First-principles data

| Crystal | System | Method | Remark | Result |
|---|---|---|---|---|
| CH3C(CH)NC adsorbate on the Ni/Si-terminated NiSi(111) facet | - | rev-vdW-DF2 | the surface itself rearranges | shortest bond from adsorbate C to surface Si 1.86 Å; shortest bond from adsorbate C to surface Ni 2.12 Å; shortest bond from adsorbate N to surface Si 1.81 Å; longest C-N bond length within the adsorbate 1.43 Å; longest C-C bond length within the adsorbate 1.50 Å; longest C-H bond length within the adsorbate 1.10 Å |
| CH3NCH(ads) on CoSi2(111) with Si termination and a precoverage of 13.5 Si/nm² | simulation cell of 1.12 nm² in the surface plane | rev-vdW-DF2 | the surface itself rearranges | shortest bond from adsorbate C to surface Si 1.92 Å; shortest bond from adsorbate N to surface Si 1.76 Å; longest C-H bond length within the adsorbate 1.12 Å; longest C-N bond length within the adsorbate 1.46 Å |